compound	system	method	remark	calculated initial thin-slab band gap including surface states [eV]	slab valence band maximum (VBM) including surface states, relative to vacuum, before reaction [eV]	slab LUMO energy vs. vacuum before the reaction step [eV]	calculated thin-slab bandgap (transition state, surface states included) [eV]	calculated E$_g$ of the thin slab with adsorbed products, surface states included [eV]
α-quartz SiO2(10-10) with 7.6 vicinal silanols per nm²	etch step (*O)3SiF + Cl2(g) → (*O)2SiClF + *OCl (Cl2 breaking the Si-O back bond), 1.31 nm² cell	HSE06-D3(BJ)//r2SCAN+rVV10	the reference surface relaxed to a lower form	7.33	-9.11	-1.77	1.74	5.34